First-principles data

DFT-HSE06 run on HgSiF6 (space group Fm-3m) finished: calculated lowest direct bandgap = 5.59 eV, calculated SOC-corrected band gap = 5.36 eV
DFT-HSE06 run on Y2Sn3Te6 (space group C2/m) finished: calculated lowest direct bandgap = 0.74 eV
MS2 run on Ti2Al2BiY2KO12 (space group P1) finished: calculated lowest direct bandgap = 2.76 eV
DFT-HSE06 run on TiSiO4 (space group Cmcm) finished: calculated lowest direct bandgap = 3.61 eV, D_calc = 3.55 g cm⁻³, ΔE vs. competing phases = 161 meV/atom